{"compound": "Cl4 Cu1 Sr1", "space_group": "#140", "method": "SCAN", "remark": "not the ground state", "magnetic moment per atom [μB/atom]": 0.17}
{"compound": "Ag1 Ga1 Ni2", "space_group": "#123", "system": "at the lattice parameters of PdNi₂Ga", "method": "DFT-LDA", "magnetic moment per atom [μB/atom]": 0.00}
{"compound": "Al1 In2 P2 Sb2 Ti1", "space_group": "#1", "method": "MS1", "magnetic moment per atom [μB/atom]": 0.12}
{"compound": "MnRh", "space_group": "Pmma", "method": "DFT (PBEsol)", "magnetic moment per atom [μB/atom]": 0.00}
{"compound": "Br1 Cs2 F5 K1 Mo1", "space_group": "#107", "method": "r²SCAN+D3(BJ)-ATM", "magnetic moment per atom [μB/atom]": 0.30}
{"compound": "Ni1 Pd5 V2", "space_group": "#139", "method": "DFT-LDA", "magnetic moment per atom [μB/atom]": 0.29}
{"compound": "Ge1 Mn3", "space_group": "#194", "method": "PBEsol+SOC", "magnetic moment per atom [μB/atom]": 1.10, "experiment": "Ge1 Mn3 (D0_22, I4/mmm): saturation moment per atom = 0.23 μB (298 K, composition Mn3.4Ge)"}
{"compound": "Co1 Ni2 Pd1", "space_group": "#160", "method": "LDA+SOC", "magnetic moment per atom [μB/atom]": 0.83}
{"compound": "HfAl2Mn3", "space_group": "P4/mmm", "system": "+3.6% shear strain between [100] and [001]", "method": "PBEsol+SOC", "magnetic moment per atom [μB/atom]": 1.21}
{"compound": "Mn3FeAl4", "space_group": "P4/mmm", "method": "hybrid DFT (HSE06)", "remark": "doubtful: it relaxed to a cell whose proportions differ from the given one's by over 8%", "magnetic moment per atom [μB/atom]": 1.69}
{"compound": "PrNiSi", "space_group": "P4/nmm", "method": "hybrid DFT (HSE06)", "magnetic moment per atom [μB/atom]": 0.85}
{"compound": "La5 Mo2 O12 Y1", "space_group": "#1", "method": "hybrid DFT (HSE06)", "remark": "not the ground state", "magnetic moment per atom [μB/atom]": 0.30}
{"compound": "C1 Cu1 La2 Ni1", "space_group": "#123", "system": "at the lattice parameters of La₂NiZnC", "method": "DFT (PBEsol)", "magnetic moment per atom [μB/atom]": 0.00}
{"compound": "Co3 Mn4 Ni1", "space_group": "#229", "method": "DFT-LDA", "magnetic moment per atom [μB/atom]": 1.97}
{"compound": "Ni1 Ru2 W1", "space_group": "#139", "system": "at the lattice parameters of WCo₂Ni", "method": "DFT-LDA", "magnetic moment per atom [μB/atom]": 0.00}
{"compound": "vanadium disulfide", "space_group": "#160", "method": "HSE06+D3(BJ)", "magnetic moment per atom [μB/atom]": 0.33}
{"compound": "Gd1 La1 Mg2 Pt4 Sc4", "space_group": "#12", "method": "HSE12s", "magnetic moment per atom [μB/atom]": 0.62}
{"compound": "ScTiFe4", "space_group": "F-43m", "method": "HSE12s", "remark": "doubtful", "magnetic moment per atom [μB/atom]": 1.20}
{"compound": "Mn2 Se4 Sn1", "space_group": "#65", "method": "optB86b-vdW+SOC", "magnetic moment per atom [μB/atom]": 0.00}
{"compound": "Ti2Mn2Ru", "space_group": "R-3m", "method": "r²SCAN+SOC", "remark": "doubtful", "magnetic moment per atom [μB/atom]": 0.93}
{"compound": "Cu1 Fe1 N1 Ni2", "space_group": "#123", "method": "DFT (PBEsol)", "magnetic moment per atom [μB/atom]": 0.57}
{"compound": "Co2 Ni1 Ti1", "space_group": "#123", "method": "AM05", "magnetic moment per atom [μB/atom]": 0.40}
{"compound": "F2 Mn2 O1 Sr2 Te2", "space_group": "#139", "method": "DFT-LDA", "magnetic moment per atom [μB/atom]": 0.00}
{"compound": "C5 Cr1 Si3 Ti1", "space_group": "#156", "system": "biaxially strained by -0.5% in the (0001) plane", "method": "DFT (r2SCAN)", "magnetic moment per atom [μB/atom]": 0.20}
{"compound": "L21 MnPd₂In", "system": "at p = 5 GPa", "method": "DFT (r2SCAN)", "magnetic moment per atom [μB/atom]": 1.10}
{"compound": "In2 Ti1 Y2", "space_group": "#71", "method": "DFT-LDA", "magnetic moment per atom [μB/atom]": 0.17}
{"compound": "Ba2 Cu1 O6 Se1", "space_group": "#225", "method": "DFT (r2SCAN)", "magnetic moment per atom [μB/atom]": 0.10}
{"compound": "iron metagermanate", "space_group": "#51", "method": "DFT-LDA", "magnetic moment per atom [μB/atom]": 0.80}
{"compound": "D019 Ni₃In", "system": "ε_[1-100] = -0.8%, uniaxial", "method": "DFT-LDA", "magnetic moment per atom [μB/atom]": 0.12}
{"compound": "Ag1 Au1 Ti1", "space_group": "#107", "method": "WC", "magnetic moment per atom [μB/atom]": 0.14}
{"compound": "As2 Fe3", "space_group": "#164", "system": "at the lattice parameters of Ru₃As₂", "method": "DFT (PBEsol)", "remark": "doubtful", "magnetic moment per atom [μB/atom]": 0.18}
{"compound": "gadolinium scandate", "space_group": "#62", "system": "ε_[100] = +2%, uniaxial", "method": "TASK", "magnetic moment per atom [μB/atom]": 1.40}